1. La5Ru2 (C2/c, no. 15), crystal structure from r²SCAN, cell edges b, c, a in order of increasing length: r2SCAN+SOC ⟨vF⟩ 2.21 ×10⁵ m/s